First-principles data

Within RPBE, MoCo2B4 (space group Immm) (remark: not checked against measurements) is found to have a resistivity–mean free path product for transport along a, constant-λ approximation of 14.2 ×10⁻¹⁶ Ω m², a resistivity–mean free path product for transport along b, constant-λ approximation of 11.8 ×10⁻¹⁶ Ω m², a ρ₀λ product along c (constant mean free path approximation) of 21.9 ×10⁻¹⁶ Ω m² and a direction-averaged ρ₀λ product (constant mean free path approximation) of 14.9 ×10⁻¹⁶ Ω m².